We ran r²SCAN+rVV10 on HfCdAg2S2Te2 (Fmm2) (remark: doubtful: it includes the strain energy of another functional's geometry) and found that its formation energy is -0.61 eV per atom.
We ran BEEF-vdW on HgAg3Ti4 (I4/mmm) and found that its formation energy is 0.16 eV per atom.
When SnGaV4C2 (P-6m2) is calculated with PET-MAD-S 1.6 (machine-learned potential), the formation energy is -0.50 eV per atom.
We ran MS1 on NbSrSbO6 (Cm) (remark: doubtful: it includes the strain energy of another functional's geometry) and found that its formation energy is -2.43 eV per atom.